Calculated properties

Q: What does ωB97M-V/SMD//B3LYP-D4 give for the transition state in the aqueous oxidation of the Si-Si bond of Si(SiH3)2F-SiH3 (a cluster model of silicon) by H2O2 with HCl (3 further explicit waters, etchant at 1 mol/L, its parts already together, one-step oxidation; at this point: 2 Si-O bonds form, Si-Si breaks, O-O breaks and 2 H transfers)?
A: The Si–Si(leaving group) Wiberg bond index is 0.77, the intrinsic atomic orbital (IAO) charge on the Si center is 0.67 e, the q<sub>IAO</sub>(leaving Si) is 0.40 e and the Wiberg bond index of the forming Si–O bond is 0.48.